{"formula": "TaMo5W3", "sg": "Imm2", "xc": "SevenNet-0 (machine-learned potential)", "isotropic aggregate VS [km/s]": 1.428, "Debye temperature ΘD from the average sound velocity [K]": 191.2}